Simulation summary

Q: What does RPBE-D3//r2SCAN+rVV10 give for Sn(NMe2)4 adsorbed on β-Si3N4(0001) with 6.0 NH2 and 6.0 NH per nm² (molecular adsorption, coverage 0.67 nm⁻²) (remark: not checked against measurements)?
A: The ΔE$_{ads}$ (negative means binding) is -0.91 eV.

Task: estimate the RPA@PBEsol//r2SCAN+rVV10 result for SiMe3Cl adsorbed on Ru(0001), with a full layer of H in fcc hollows (molecular adsorption, coverage 0.99 nm⁻²) (remark: not checked against measurements).
Answer: ΔE$_{ads}$ (negative means binding) -0.31 eV

Q: What does optB88-vdW//rev-vdW-DF2 give for adsorbed Al(Me-amd)(CH$_3$)$_2$ on NiAl(110) with Al/Ni termination (Me-amd: N,N'-dimethylacetamidinate) (remark: the same calculation in rev-vdW-DF2 missed its lab check)?
A: The binding energy to the surface (negative if bound) is -1.47 eV and the ΔE$_{form}$ (ref. Al(s), CH$_4$(g), NH$_3$(g), H$_2$(g)) is 2.82 eV.

Q: What does rev-vdW-DF2//r2SCAN+rVV10 give for butanal adsorbed on hydroxylated α-Al2O3(0001), with 15.3 bridging OH per nm² (coverage 0.73 per nm², intact) (remark: not checked against measurements)?
A: The ΔE$_{ads}$ (negative means binding) is -0.64 eV.